Simulation summary

1. Zn-substituted wurtzite Al₀.₇₅Sc₀.₂₅N, 6.25% on cation sites, with 2.08% of N sites vacant to compensate, stress-free, one quasi-random Al33Sc12Zn3N47 cell: r2SCAN+rVV10 mass density ρ 3.464 g/cm³, effective polar phonon frequency perpendicular to c 609 cm⁻¹, effective polar phonon frequency (∥ c) 520 cm⁻¹